At the GGA-PBEsol level, the (101) face of tetragonal CuSn4 intermetallic in P4/nbm, #125 (d_slab = 8.6 Å) (remark: doubtful) shows a DOS near EF (about ±0.2 eV) of 0.394 states/eV per atom.
According to r²SCAN, the (110) surface of Mg4ZrAg5 in P4/mmm (9.0 Å film) has a surface energy γ of 1.08 J m-2.
According to r²SCAN+D3(BJ)-ATM, a (010)-oriented monoclinic MgCd2STe2 surface in Cm, #8 (d_slab = 8.8 Å) has a conduction band minimum below the vacuum level of 3.58 eV.
According to r²SCAN, orthorhombic Sr8Cd2In2Sn3Si in Fmm2, #42 has a V/N of 34.7 Å^3/atom.
According to r²SCAN+SOC, a (010)-oriented monoclinic ordered Hf0.5Zr1.5S3 surface in C2/m, #12 (d_slab = 21.3 Å) has a DOS near EF (about ±0.2 eV) of 0.349 states/eV per atom.
According to GGA-PBEsol, neutral In_Nb (site 5 of 5) in orthorhombic niobium indium antimonide Nb12InSb3 in Pmmm, #47 (32-atom supercell) (remark: doubtful: the average over energy may be far from the value at the Fermi level itself, and can even change the other way) has a DOS near EF (about ±0.4 eV) of 0.760 states/eV per atom.
At the GGA-PBEsol level, trigonal Hf2TaS4Te2 in P3m1, #156 shows a DOS near EF (about ±0.4 eV) of 0.378 states/eV per atom.
According to r²SCAN, the (11-20) face of trigonal Ti3TaIn2 intermetallic in P-3m1, #164 (d_slab = 9.3 Å) has a DOS near EF (about ±0.2 eV) of 1.080 states/eV per atom.
According to HSE, monoclinic In3P2As in C2, #5 has a calculated band gap Eg of 1.01 eV.
According to HSEsol, neutral V_O in tetragonal bismuth oxybromide in P4/nmm, #129 (24-atom supercell) has a calculated max. energy gap near EF of 2.194 eV and a calculated electronic gap between occupied and empty levels of 2.194 eV. When undoped BiOBr (matlockite, P4/nmm) is measured, the band gap is 2.7 eV (indirect, approximate value).
At the SOGGA level, S_Br (4-fold site) in orthorhombic rubidium copper bromide RbCu2Br3 in Cmcm, #63 (1/12 substitution) shows a calculated max. energy gap near EF of 1.357 eV and a calculated electronic gap between occupied and empty levels of 0.113 eV.
According to MS-PBEl, orthorhombic cesium copper arsenide Cs2CuAs in Cmcm, #63 has a heat of formation of -0.28 eV atom⁻¹.